DFT results

Calculations on rhombohedral ordered Sr3.5Ca0.5PtO6 (02-21) (R32, no. 155) (outermost layer O, subsurface Sr2O (out of Sr2O2) and O and, on the other side, outermost layer O (out of Sr2O2), subsurface O and Sr) with r2SCAN meta-GGA yield a surface energy averaged over both terminations of 1.39 J m⁻², an energy of occupied surface states above the valence band maximum of 0.58 eV, an energy separation of unfilled surface states below the conduction-band bottom of 1.44 eV and a mean direction-averaged surface stress (tensile positive) of 0.6 N/m.
Calculations on the (100) surface of TaNb2Mo3 (P4/mmm) (ending in 3 Mo over TaNb2 and, on the other side, ending in TaNb2 over 3 Mo) with r2SCAN meta-GGA yield a surface energy averaged over both terminations of 3.34 J m⁻² and a mean direction-averaged surface stress (tensile positive) of 1.7 N/m.
With r2SCAN meta-GGA, we obtain for rhombohedral Ba3Gd4O9 (10-14) (R3, no. 146) (outermost layer O, subsurface Ba and, on the other side, outermost layer Gd, subsurface O) a surface energy averaged over both terminations of 1.05 J m⁻² and a mean direction-averaged surface stress (tensile positive) of 0.5 N/m.
With r²SCAN+rVV10, we obtain for orthorhombic Sn2Te3 (102) (Pnma, no. 62) (outermost layer Te, subsurface Sn and, on the other side, outermost layer Sn, subsurface 2 Te) a surface energy averaged over both terminations of 0.27 J m⁻² and a mean direction-averaged surface stress (tensile positive) of 0.1 N/m.
Calculations on rhombohedral GaMg2Ni3 (10-11) (R-3m, no. 166) (outermost layer Ni2Ga, subsurface Mg and, on the other side, outermost layer Mg, subsurface Ni) with r2SCAN meta-GGA yield a surface energy averaged over both terminations of 1.70 J m⁻² and a mean direction-averaged surface stress (tensile positive) of 0.9 N/m.
Calculations on tetragonal MgN4Zr3 (001) (I4/mmm, no. 139) (outermost layer MgZrN2, subsurface Zr2N2 and, on the other side, outermost layer Zr2N2, subsurface MgZrN2) with r2SCAN meta-GGA yield a surface energy averaged over both terminations of 1.46 J m⁻² and a mean direction-averaged surface stress (tensile positive) of 3.2 N/m.
With r²SCAN+rVV10, we obtain for tetragonal ordered Mg0.5Cd0.5Te (100) (P-4m2, no. 115) (outermost layer MgTe, subsurface CdTe and, on the other side, outermost layer CdTe, subsurface MgTe) a surface energy averaged over both terminations of 0.42 J m⁻² and a mean direction-averaged surface stress (tensile positive) of 0.2 N/m.
Calculations on tetragonal Ga2MgSc (100) (P4/mmm, no. 123) (outermost layer ScGa, subsurface MgGa and, on the other side, outermost layer MgGa, subsurface ScGa) with r2SCAN meta-GGA yield a surface energy averaged over both terminations of 1.12 J m⁻² and a mean direction-averaged surface stress (tensile positive) of 1.9 N/m.
Calculations on triclinic Co(C4H6N8)(N3)2 (001) (P-1, no. 2) (outermost layer N, subsurface N, N and Co and, on the other side, outermost layer N, subsurface H) with r²SCAN+rVV10 yield a surface energy averaged over both terminations of 0.35 J m⁻² and a mean direction-averaged surface stress (tensile positive) of 0.0 N/m.
Calculations on the (111) surface of PtAlSi (F-43m) (ending in Al over Pt and, on the other side, ending in Si over Pt) with r2SCAN meta-GGA yield a surface energy averaged over both terminations of 1.28 J m⁻² and a mean direction-averaged surface stress (tensile positive) of 0.1 N/m.
Calculations on orthorhombic CaNbO3 (010) (Pnma, no. 62) (outermost layer CaO, subsurface O and, on the other side, outermost layer O, subsurface Nb) with r2SCAN meta-GGA yield a surface energy averaged over both terminations of 1.34 J m⁻² and a mean direction-averaged surface stress (tensile positive) of 0.4 N/m.
With r2SCAN meta-GGA, we obtain for the (001) surface of Mo3CoB3 (Cmcm) (ending in Co over MoB and, on the other side, ending in MoB over MoB and MoB) a surface energy averaged over both terminations of 3.70 J m⁻² and a mean direction-averaged surface stress (tensile positive) of 3.9 N/m.